DFT results

Task: estimate the r2SCAN+rVV10 result for the reaction SiMe2(NMe2)2 → SiMe2(NMe2)* + NMe2* (SiMe2(NMe2)2 = bis(dimethylamino)dimethylsilane) on bare tungsten(110) (1.13 nm² cell) (remark: crowded by its periodic images).
Answer: Bader partial charge on the reacting W atom in the transition-state structure 0.05 e, Bader partial charge on the reacting Si atom in the transition-state structure 2.03 e and Bader partial charge on the reacting N atom in the transition-state structure -1.21 e

Q: What does r2SCAN+rVV10 give for the reaction O-WCl4* + SiH4 → O-WHCl3* + SiH3Cl (ligand swap with a co-reactant; following O-H* + WCl5 → O-WCl4* + HCl; the grafted W is bonded to one O and one OH of the surface) on silanol-terminated SiO2(101) in the α-cristobalite structure, α_OH = 4.9 OH/nm² (single silanols only) (1.63 nm² cell)?
A: The q_Bader of the reacting W atom at the TS is 2.36 e, the q_Bader of the reacting Cl atom at the TS is -0.63 e, the q_Bader of the reacting Si atom at the TS is 2.78 e and the q_Bader of the reacting H atom at the TS is -0.55 e.